First-principles data

Task: estimate the HSE06 result for MgP4 in P2_1/c (P = 10 GPa).
Answer: calculated bandgap 0.80 eV

Q: What does PBEsol give for anatase (TiO2) (strained +3% in shear between [001] and [100])?
A: The E(ε) − E(0) is 1.477 meV per atom and the τ is 1.408 GPa.

Q: What does r2SCAN+SOC give for LaPt2Sn in R-3m?
A: The mean atomic volume is 22.7 Å³ per atom.

Q: What does PBEsol give for Ca2NiPd in Fm-3m?
A: The bulk modulus is 59 GPa.

Q: What does rev-vdW-DF2 give for Sn2TiS6 in C2/m?
A: The mean atomic volume is 22.0 Å³ per atom.

Q: What does r2SCAN+rVV10 give for Fe3Mo3Ge2 in R32?
A: The net magnetic moment μ is 0.88 μ_B/atom.

Q: What does HSE06+BSE give for Rb4ClBr3 in Pm-3m (+2.4% uniaxial strain along [110], other dimensions held)?
A: The refractive index at λ = 589 nm from the Bethe–Salpeter equation is 1.753.

Q: What does PBEsol give for BaCaBiTaO6 in R3?
A: The minimum optical phonon frequency ω_min at the Γ point (imaginary modes negative) is 83.51 cm-1, the relative permittivity εr (electronic contribution, averaged over directions) is 5.419, the static refractive index n(0) averaged over directions is 2.328 and the double refraction (ne − no) is -0.066.

Task: estimate the SCAN0 result for LaAlTe2 in Pm.
Answer: mean atomic volume 29.2 Å³ per atom

Q: What does r2SCAN+rVV10 give for SnO in Pmn2_1 (+1% biaxial strain parallel to (001))?
A: The E(ε) − E(0) is 0.615 meV per atom and the avg. in-plane stress (+ = tension) is 0.518 GPa.

Q: What does r2SCAN give for CoAuSn4 in P4/mmm (remark: without LO-TO splitting)?
A: The highest phonon wavenumber at q = 0 (without LO–TO splitting) is 172 cm-1.

Q: What does HSE06 give for MoCu2Ni in P4/mmm (fixed MoRu2Ni cell)?
A: The D(E) averaged from about 0.2 eV below to about 0.2 eV above EF is 0.201 states/eV per atom, the spin polarization near EF is -23.05 % and the maximum local spin moment is 1.976 μB.